We ran HSE06 on r2SCAN geometries on an O atom (bonded to 1 In, 2 Ga and 1 Zn at 1.83 to 2.26 Å) in amorphous form of InGaZnO4 (defect-free, quenched sample 7) (remark: such values missed their lab check; a learned potential made the glass) and found that its quadrupole coupling C_Q of ¹⁷O is -2.51 MHz.